DFT results

compound & symmetry & functional & calculated band gap [eV] \\
\hline
Cd4SeTe4Zn & R3m, No. 160 & DFT (PBEsol) & 0.39 \\